When a Si atom (bonded to 1 O at 1.66 Å, 2 Ge at 2.35 to 2.36 Å and 1 Si at 2.42 Å; bonded to the added O; 0.7 Å into the Si0.75Ge0.25 from the Si0.75Ge0.25/SiO2 interface at the channel's lower face) at a Si dangling bond (backed by two Ge and one Si) with added OH (charge 0; 0.3 Å into the amorphous SiO2 from the Si0.75Ge0.25/SiO2 interface at the channel's lower face) in a stack of HfO2/SiO2 on Si0.75Ge0.25(001) strained to Si is calculated with HSE (remark: one small model of the interface; the alloy is an ordered stand-in), the intrinsic-atomic-orbital (IAO) charge of Si (ground state) is 0.56 e.

When vanadium incorporated on the Si sublattice neighboring B incorporated on the C sublattice in 4H-SiC (P6_3mc) (4H polytype, charge -1, spin 1/2, on the quasi-cubic site of C and the quasi-cubic site of Si, about Cs symmetry, nucleus: V with 3 C at 1.97 to 1.98 Å and 1 B at 2.00 Å, part of the defect and with the most spin) is calculated with DD-PBE0 on HSE06 geometries (remark: a mean over unlike nuclei or directions; sensitive to the k-mesh), the net spin on the atom (in its Voronoi cell) is 0.964 electrons.

When surface decomposition of CH3C(CH3)NH* to CH3C(CH3)N* + H* on the Al termination of Ni2Al3(10-11) is calculated with r²SCAN+rVV10//rev-vdW-DF2 (remark: the same calculation in rev-vdW-DF2 missed its lab check; the surface itself rearranges), the activation barrier from the adsorbed reactant is 1.64 eV and the energy of the transition state relative to the gas-phase reactant is -0.76 eV.

When solid Al2(NHtBu)2(NMe2)4 (P21/c molecular crystal with 2 formula units in the primitive unit cell) is calculated with rev-vdW-DF2 (remark: this method missed its lab check on differences between like compounds; melting and decomposition are ignored; this method overstates metal-organics' vapor pressures, on average over tenfold; this functional's sublimation energies depend on the pseudopotentials), the log10 of the vapor pressure in Pa (25 °C) is -5.5, the log10 of the vapor pressure in Pa (125 °C) is 0.3, the log10 of the vapor pressure in Pa (175 °C) is 2.2, the log10 of the vapor pressure in Pa (225 °C) is 3.7 and the sublimation temperature at a vapor pressure of 1 Torr is 445 K.

When an O atom (bonded to 3 In; to 4 In without the defect; 3.62 Å from the defect) at an O vacancy holding two H (charge 0; as two H on metals; the missing O was bonded to 2 In and 1 Ga; nearest metals In at 1.8 Å, Ga at 2.0 Å, In at 2.9 Å, Zn at 3.1 Å and In at 3.3 Å) in amorphous In-Ga-Zn oxide (In:Ga:Zn = 3:1:1) is calculated with HSE06 on r²SCAN geometries (remark: such values missed their lab check; a learned potential made the glass; includes a lasting rearrangement of the glass), the quadrupole coupling C_Q of ¹⁷O is 3.92 MHz.

We ran rev-vdW-DF2 on a 3-atom Bi cluster on the hydroxylated m-HfO2 (-111) surface, with terminal and bridging OH coverages of 2.3 and 2.3 nm⁻² (no reaction with the surface) (remark: the same calculation in r2SCAN+rVV10 missed its lab check) and found that its energy of the heaped or upright form less the flat-lying form is -0.03 eV.

When the surface reaction CH3CH2I_ads → CH3CHI_ads + H_ads on Ru(0001) with 9.8 × 10¹⁴ cm⁻² of preadsorbed CO (in-plane cell area 1.02 nm²) is calculated with optB88-vdW//rev-vdW-DF2 (remark: the same calculation in rev-vdW-DF2 missed its lab check on clean surfaces' barriers; an adsorbed state may be short-lived; further bonds break past the saddle), the reverse activation barrier from the separately adsorbed products is 0.47 eV.

We ran LAK on r²SCAN geometries on an O atom (bonded to 1 In, 2 Ga and 1 Zn; 2.91 Å from the defect) at an O vacancy (charge +2; the missing O was bonded to 3 Ga and 1 Zn; nearest metals Ga at 2.1 Å, Ga at 2.3 Å, Ga at 2.3 Å, Zn at 2.4 Å and Ga at 3.0 Å) in amorphous In-Ga-Zn-O (In:Ga:Zn = 1:3:2) (remark: such values missed their lab check; a learned potential made the glass) and found that its quadrupole coupling C_Q of ¹⁷O is -2.10 MHz.

We ran HSE on Rh incorporated on the In sublattice in ZB InP (minimum-energy configuration at every charge state) (remark: the spin is unsure) and found that its change in formation energy at a hydrostatic volume change of -1.5% (charge 0) is -108 meV, its change in formation energy at a hydrostatic volume change of +1.5% (charge 0) is 104 meV, its change in formation energy at -2% biaxial strain in the (001) plane in the most favourable orientation (charge 0) is -209 meV, its change in formation energy at +2% biaxial strain in the (001) plane in the most favourable orientation (charge 0) is -1 meV, its change in formation energy at -1% strain under uniaxial stress along [110] in the most favourable orientation (charge 0) is -72 meV and its change in formation energy at +1% strain under uniaxial stress along [110] in the most favourable orientation (charge 0) is -1 meV.

We ran BEEF-vdW on rev-vdW-DF2 geometries on an ordered monolayer of the alkyne C6H10 (R-C≡CH → RCC* + ½ H2, R = butyl) on bare Ag(111) (5.56 molecules per nm², 2 per cell) (remark: this kind of calculation missed its lab check; such changes were mostly too negative) and found that its change in work function on coating is -1.54 eV.

When the transition state for diffusion of B into the Mo/Si-terminated tetragonal MoSi2(110) surface (between the most favorable site in the first 2.15 Å below the surface and the most favorable one 2.15–4.3 Å down, 1.9 B atoms/nm²) is calculated with rev-vdW-DF2 (remark: the saddle leads to a state with a displaced host atom), the height of B above the clean surface's top atoms is -1.74 Å, the distance from B to the nearest Si is 1.99 Å, the distance from B to the nearest Mo is 2.22 Å and the Bader charge of B is -0.94 e.

We ran transition-state theory on r²SCAN+rVV10 on the reaction GeH3SiH3(g) + H* → SiH3* + GeH4(g) (exchange with a surface group; the molecule's Si atom gives one of its own H atoms to the leaving group, and takes the surface's) at a surface Si atom on H-covered Si(001)-2×1 (2.36 nm² cell) (remark: not checked against measurements; a lower path may exist) and found that its log10 of the rate constant of crossing the barrier in s⁻¹ (from the adsorbed state, 800 °C) is 3.7 and its log10 of the rate constant of crossing the barrier in s⁻¹ (from the adsorbed state, 1000 °C) is 5.2.

We ran r²SCAN on a Ga atom (bonded to 5 O; 3.58 Å from the defect) at an O vacancy holding one H (charge -1; as H on metal; the missing O was bonded to 1 In, 2 Ga and 1 Zn; nearest metals Zn at 2.1 Å, In at 2.2 Å, Ga at 2.2 Å, Ga at 2.8 Å and Zn at 3.1 Å) in amorphous In-Ga-Zn-O (In:Ga:Zn = 1:4:1) (remark: not checked against measurements; a learned potential made the glass; it may ionize in a larger cell; metals trap two of the electrons, and in HSE06 such forms are almost never as stable as charge +1; without the cell's charged background, about 0.2 eV higher per unit of positive charge; with the core hole its sign may differ) and found that its initial-state Ga 1s binding-energy shift (relative to its element's mean in the defect-free film) is -0.05 eV and its initial-state Ga 1s binding-energy shift (relative to the same atom without the defect) is 0.02 eV.

We ran r²SCAN-D4//ωB97X-D3(BJ) on gaseous Hf(NMe2)3(OSiH3) (name: tris(dimethylamido)(siloxo)hafnium) (remark: not checked against measurements) and found that its vertical ionization energy is 7.23 eV and its adiabatic ionization energy is 6.81 eV.

When Ru solute at the fcc Ir Σ3 (111)[1-10] STGB (coherent twin) (dopant on Ir site, 3.12 dopant atoms/nm²) is calculated with r²SCAN + Landauer transport (remark: this method missed its lab check on pure metals' clean boundaries; the solute hardly binds there; the solute's site lies off the boundary plane; may not be converged), the specific resistance added to the clean boundary's is 0.0196 fΩ m², the specific resistance is 0.117 fΩ m², the mean electron reflection probability is 18.2 % and the Landauer conductance per area is 1.549 ×10¹⁵ S/m².

When Fe in an interstitial position in C (Fd-3m) (charge state -2) is calculated with HSE06 (partly with r²SCAN force constants) + T-matrix (remark: not checked against measurements; from a small supercell, whose images affect the defect strongly), the lowest resonant phonon-scattering frequency (sharp or broad, from the scattering phase shifts) is 8.2 THz.

We ran HSE on Pb incorporated on the Be sublattice in wurtzite BeO (P6_3mc) (remark: spin-orbit coupling matters here, and is left out; the host's gap may be too narrow) and found that its transition level above valence band (+2/+1) is 2.88 eV, its transition level below conduction band (+2/+1) is 6.68 eV, its transition level above valence band (+1/0) is 3.66 eV, its transition level below conduction band (+1/0) is 5.91 eV, its transition level above valence band (0/-1) is 7.89 eV and its transition level below conduction band (0/-1) is 1.67 eV.

We ran r²SCAN+rVV10 on zb-AlN:Be,Sn with Be on 16.7% and Sn on 16.7% of cation sites (cell and ions relaxed to zero stress, single Al32Be8Sn8N48 SQS cell) and found that its effective coordination number of Al is 4.0, its mean bond length of Al is 1.892 Å, its effective coordination number of Sn is 4.0, its mean bond length of Sn is 2.043 Å, its effective coordination number of Be is 3.9 and its mean bond length of Be is 1.825 Å.

When the band of the scissor of OH2 bonded to Mg (one mode per cell) at the reacting site before the step Mg-O-H* + Hf(NMe2)4 → Mg-O-Hf(NMe2)3* + HNMe2 (earlier: MgCp2 binds at O-H and loses Cp as CpH, then H2O replaces the grafted group's Cp with OH, releasing CpH) on α-cristobalite SiO2(101) surface with 4.9 single silanol groups per nm² (in-plane cell area of 1.6 nm²) is calculated with GGA-PBEsol (remark: such values missed their lab check in r2SCAN+rVV10; other bonds also changed, which the equation doesn't show), the harmonic wavenumber is 1574 cm-1.

When the reaction SnCl4(g) → SnCl3* + Cl* (dissociative adsorption; SnCl3 goes to the Ge rest atom and Cl to the Ge adatom) at an adatom and the nearest rest atom (bare Ge and bare Ge) on clean germanium (111) surface with a 2×2 array of adatoms (A = 1.66 nm² per surface cell) is calculated with r²SCAN+rVV10, the length of the new Sn-Ge bond in the product is 2.61 Å and the length of the new Cl-Ge bond in the product is 2.18 Å.

We ran HSE06 on r²SCAN+rVV10 geometries on the polar Pca2₁ phase of Hf0.5Zr0.5O2 with 12.5 cat.% Gd and compensating vacancies on 3.12% of O sites (εxx = εyy = -2% referred to the polar phase's (111) plane, this phase's own lowest-energy orientation, one SQS realization, Hf14Zr14Gd4O62) (remark: not checked against measurements; 4f levels left out) and found that its calculated band gap (counting any defect levels) is 5.32 eV.

We ran r²SCAN+rVV10 on the TaN/Al0.86Sc0.14N/TaN stack in short circuit ((0001)-oriented wurtzite film, N-terminated (111) electrodes) (8-cation-layer film, minority cations ordered in zigzag chains, rocksalt TaN electrodes strained to the film lattice, monodomain with sharp interfaces, at the contact where P points toward the electrode) (remark: not checked against measurements; an electrode reconstructed) and found that its distance from the film's outermost cations to the electrode's first plane is 1.89 Å, its buckling of the electrode's first plane is 0.29 Å, its Bader charge of the nearer half of the electrode is -5.08 e/nm², its mean Bader charge of the film's outermost N is -2.30 e and its greatest height of the film's N beyond its outermost cations is -0.47 Å.

We ran ωB97M-V/SMD//B3LYP-D4 on the transition state in the aqueous cleavage of the Ge-H bond of Ge(GeH3)(SiH3)2-H (a cluster model of SiGe) by F⁻ (3 further explicit waters, etchant at 1 mol/L, direct path with no adduct; at this point: Ge-F forms, Ge-H breaks and H transfer) and found that its Ge-H Wiberg bond order (bond to the leaving group) is 0.10, its intrinsic atomic orbital charge on the central Ge is 0.34 e, its intrinsic atomic orbital charge on the leaving H is -0.18 e and its Ge-F Wiberg bond order (forming bond) is 0.48.

We ran HSE on a Ga vacancy neighboring B incorporated on the Ga sublattice in zincblende GaAs (q = -2, S = 1/2, approximate Cs symmetry) and found that its net spin on all the As atoms is 0.88 electrons, its net spin on all the B atoms is 0.01 electrons and its net spin on all the Ga atoms is 0.11 electrons.

We ran RPBE on Br in an interstitial position in Co (Fm-3m) (ferromagnetic, energetically preferred site, 6-fold Co coordination of Br, relaxed Co host) and found that its shortest Br-Co distance is 2.13 Å and its distance of Br from the nearest ideal Co site (a vacated one) is 1.04 Å.

We ran HSE06-D3(BJ)//r²SCAN+rVV10 on the ligand transfer F* + Si(CH3)4 → CH3* + SiF(CH3)3, which hands CH3 to a top In atom (originally bonded to 3 O and 3 F) on fluorinated (111) surface of cubic bixbyite In2O3, 3.4 F atoms/nm² (surface area of 1.78 nm² per cell) (remark: r2SCAN+rVV10 missed its lab check on barriers; the reagent may bind far more strongly at the surface's O) and found that its activation barrier (from the adsorbed state) is 1.64 eV and its overall barrier (largest rise from any state to a later one, desorption included) is 1.64 eV.

When gaseous MoO2(NMe2) (name: (dimethylamido)dioxomolybdenum) is calculated with binary-encounter-Bethe (BEB) theory on Hartree-Fock orbitals with an ωB97M-V threshold (remark: not checked against measurements), the total electron-impact ionization cross section at 12 eV is 0.445 Å².

We ran r²SCAN on an O atom (bonded to 1 In and 2 Ga; 3.76 Å from the defect) at interstitial H (charge -1; as a hydroxyl; nearest metals In at 2.5 Å, Ga at 2.7 Å, In at 2.8 Å, In at 2.8 Å and In at 3.1 Å) in amorphous In-Ga mixed oxide with a molar In-to-Ga ratio of 3:1 (remark: such values missed their lab check; a learned potential made the glass; metals trap two of the electrons, and in HSE06 such forms are almost never as stable as charge +1) and found that its quadrupole coupling C_Q of ¹⁷O is 4.60 MHz and its field-gradient asymmetry η is 0.20.

We ran r²SCAN+rVV10 on interstitial H near the interface of amorphous Al2O3 on SnO(001) (0.0 Å into the SnO from interface 1, bonded to 1 O at charge +1, bonded to 1 Sn at charge -1, Fermi level at the VBM of SnO, against H2 molecules) (remark: one site in one model; not checked against measurements) and found that its formation energy (charge -1) is 1.00 eV.

We ran PBEsol on r²SCAN+rVV10 geometries on a perovskite BaZrO3 supercell of 8 formula units with 2 Zr replaced by Er and 1 O removed (minimum-energy configuration among those tried, full stress relaxation, space group 25, pseudocubic axes a ≤ b ≤ c) (remark: this method missed its lab check) and found that its optical permittivity along a is 4.79, its optical permittivity along b is 4.71 and its optical permittivity along c is 4.76.

When a Si atom (bonded to 2 H and 2 N, and to O of the surface) of intact adsorbed SiH2(NMe2)2 on pristine (0001) facet of α-phase Al2O3 (θ = 0.73 nm⁻²) is calculated with r²SCAN on r²SCAN+rVV10 geometries (remark: partly dissociated, with a bond stretched by over 18%; a bond of the surface opens), the Bader charge of Si (ground state) is 2.85 e, the Bader charge of Si (with the core hole, counting its charge) is 2.29 e and the adsorbate's gain of Bader electrons with the core hole (which overstates the charge transfer) is 0.27.

When the reaction Co(C5H5)(CO)* → Co(C5H5)* + CO* (further dissociation; following CoCp(CO)2 → Co(C5H5)(CO)* + CO*; the grafted Co is bonded to four Ta of the surface) on uncovered Ta(110) surface (A = 1.23 nm² per surface cell) is calculated with rev-vdW-DF2//r²SCAN+rVV10 (remark: not checked against measurements; a structure isn't fully relaxed; its electronic state is in doubt; the saddle may be that of another motion), the activation barrier is 0.91 eV and the reverse barrier is 0.99 eV.